With DFT-r2SCAN, we obtain for TaCoRhGa (F-43m) a Co–Ga nearest-neighbor distance of 2.64 Å and a Ta–Rh nearest-neighbor distance of 2.64 Å.